Crystal, Symmetry, System, Method, Remark, Result, expt.
Hf2TaNbS4Se4, C2/m, -, rVV10, -, density of states within about 0.4 eV of the Fermi level 0.442 states/eV per atom; shear modulus (Hill average) 26.70 GPa; Young's modulus (Hill average) 65.89 GPa; Poisson's ratio (Hill average) 0.234, -
Sc4SiSe3, I4/mmm, +2% uniaxial strain along [100], PET-OMAD-S (machine-learned potential), without LO-TO splitting, highest zone-center phonon 366 cm⁻¹, -
Ca2YGa3, P4/mmm, -, r2SCAN, -, density 4.408 g/cm³; mean distance to the nearest neighbour 3.114 Å; lattice constant a 3.618 Å; lattice constant c 10.88 Å; mean distance from the Ga site to its first shell of neighbours 3.292 Å, -
Ca3SrNb2O9, P-3m1, -, DD-RSH-CAM, -, calculated band gap 5.95 eV, -
B19 NbPt, -, +1.8% shear strain between [010] and [001], PBEsol, -, density of states within about 0.2 eV of the Fermi level 0.839 states/eV per atom; mean Fermi velocity 4.106 10⁵ m/s; energy relative to the unstrained cell 1.296 meV/atom; shear stress 1.456 GPa, -
NbGa, Cmmm, -, r²SCAN+rVV10, -, volume 16.3 Å³ per atom, -
B20 PtAl, P213, "+3.6% uniaxial strain along [111], other dimensions held", HSE06, -, lowest optical phonon at the zone centre (negative if imaginary) 83.27 cm⁻¹, -
Ta8Au, I4/mmm, -, r2SCAN, -, lattice constant a 9.669 Å; lattice constant c 3.446 Å; density 16.95 g/cm³; mean distance to the nearest neighbour 2.838 Å, -
YHfNi4Ga2, P-6m2, -, PBEsol, -, elastic constant C33 182.7 GPa; elastic constant C44 49.87 GPa; Poisson's ratio (Hill average) 0.319; longitudinal speed of sound in a polycrystal 4.834 km/s; transverse speed of sound in a polycrystal 2.493 km/s; elastic Debye temperature 338.0 K, -
CsAgMgTe2, I-4m2, -, r2SCAN, -, volume 34.0 Å³ per atom, -
LaPtP, I4_1md, -, PBEsol, -, formation energy -1.42 eV per atom, -
wurtzite magnesium selenide, P6_3mc, "+2% biaxial strain in the (0001) plane, other dimensions held", PBEsol, -, lowest optical phonon at the zone centre (negative if imaginary) 58.62 cm⁻¹; mean electronic relative permittivity 4.764; long-wavelength refractive index (mean over directions) 2.183; birefringence (extraordinary less ordinary index) 0.031, "unstrained MgSe (phase not stated): refractive index 2.48 (at 589 nm); unstrained MgSe (rock-salt, Fm-3m): electronic permittivity 5.95"
LaYSe3, Pnma, -, PBEsol, -, transverse speed of sound in a polycrystal 2.033 km/s; elastic Debye temperature 225.0 K, -
TiCrN, P4/nmm, -, r2SCAN, -, density of states within about 0.4 eV of the Fermi level 0.519 states/eV per atom, -
Heusler TiRu2Al, Fm-3m, -, r2SCAN, -, calculated band gap 0.00 eV, -
SrCaGaSbO6, I-4, -, PBEsol, -, mean electronic relative permittivity 4.434; long-wavelength refractive index (mean over directions) 2.106; birefringence (extraordinary less ordinary index) 0.016, -